Calculated properties

According to r2SCAN+rVV10, C10H18BaN2O18 (C2/m) has a me* at 18° from the ab-plane normal of 1.8 m_e, an electron mass parallel to the b-axis of 6.8 m_e and an electron mass 18° off the a-axis of 10 m_e. According to HSE06, Tb4OsCl4 (C2/c) (remark: 4f levels left out) has a computed band gap Eg of 1.21 eV. At the r2SCAN+rVV10 shifted to the HSE06 gap level, C21H15FO2 (P21, #4) shows a refractive index at 589 nm for light polarized nearly perpendicular to the ab plane of 1.77, a refractive index at 589 nm for light polarized along b of 1.85 and a refractive index for 589 nm light polarised at an angle of 9° to the a-axis of 1.93. At the r2SCAN level, PtCu (P-6m2, #187) shows a CIELAB lightness L* of 82, a CIELAB red-green coordinate a* of 2, a CIELAB b* of 2 and a CIE 1976 a,b chroma of 3. At the r2SCAN level, Ba3PdAg (Cmcm, #63) shows a real part ε1 of the complex permittivity for 633 nm light of -2.8 and an imaginary part of the dielectric constant at a wavelength of 633 nm of 8.6. At the r2SCAN+rVV10 level, the 119Sn Mössbauer effect in Rb2SnTe2 (Cmc21, #36) shows a Sn isomer shift relative to CaSnO3 or SnO2 of 2.85 mm/s, a QS(Sn) of 1.33 mm/s, a main component Vzz of the EFG tensor at Sn of -15.9 ×10²¹ V/m² and a Sn-site field-gradient asymmetry parameter of 0.23. According to r2SCAN+rVV10, C16H14N2OS (P21) has a mean Bader charge on carbon atoms of 0.18 e, a mean Bader charge on hydrogen atoms of 0.06 e, a mean Bader charge on oxygen atoms of -1.20 e, a mean Bader charge on nitrogen atoms of -1.26 e and a mean Bader charge on sulfur atoms of 0.12 e. At the r2SCAN level, SrMgAg2 (P63/mmc, #194) shows a real part ε1 of the complex permittivity for 633 nm light of -10 and an imaginary part of the dielectric constant at a wavelength of 633 nm of 5.4. According to r2SCAN, Fe2CoB2 (P4/mbm) has a partial DOS of Fe 3d states at EF per eV and Fe atom of 0.72, a partial DOS of Co 3d states at EF per eV and Co atom of 0.64 and a partial DOS of B 2p states at EF per eV and B atom of 0.16. At the HSE06 level, TlPdCl6 (C2/m) shows a largest magnitude of the magnetisation integrated over one Pd-centred atomic sphere of 0.52 Bohr magnetons. According to r2SCAN+rVV10, Li2Pb2NpO6 (P-3, #147) has a mean Bader atomic volume of lithium of 3.1 Å3, a mean Bader atomic volume of lead of 28.2 Å3, a mean Bader atomic volume of neptunium of 13.9 Å3 and a mean Bader atomic volume of oxygen of 15.7 Å3. At the r2SCAN level, Sr2Pd2In (Immm, #71) shows a main component Vzz of the EFG tensor at Sr of -4.65 ×10²¹ V/m², a Sr-site field-gradient asymmetry parameter of 0.72, an abs(CQ) for Sr of 34.3 MHz, a highest ν_NQR(Sr) of 5.47 MHz, a main component Vzz of the EFG tensor at Pd of 8.64 ×10²¹ V/m² and a Pd-site field-gradient asymmetry parameter of 0.84.